[r2SCAN] CaPt2ZnSi [P4/nmm]: DOS at the Fermi level (SOC included) = 0.40 per eV per atom, spin-orbit-corrected cohesive energy E_coh = 4.62 eV/atom
[r2SCAN + spin-orbit coupling] C14H12Cl2N2O [P-1]: energy separation of the spin-split valence bands = 0.00 meV, linear spin-splitting coefficient for holes = 0.00 eV Å, magnitude of the conduction-band spin splitting = 0.00 meV, spin-splitting strength α in the conduction band = 0.00 eV Å
[r2SCAN] YMg11In [C2/m] (remark: metallic, and in good metals electrons carry most of the heat): bulk-to-shear modulus ratio = 1.34, longitudinal wave speed cL = 5.77 km s⁻¹, speed of sound (transverse waves) = 3.53 km s⁻¹, average sound velocity = 3.90 km s⁻¹, θD = 406 K, minimum lattice contribution to the thermal conductivity = 0.87 W/m-K
[r2SCAN] Li4ScIn3Si8O24 [P2]: average Bader volume of Li = 3.4 Å^3, average Bader volume of Sc = 8.3 Å^3, average Bader volume of In = 11.3 Å^3, average Bader volume of Si = 2.8 Å^3, average Bader volume of O = 15.4 Å^3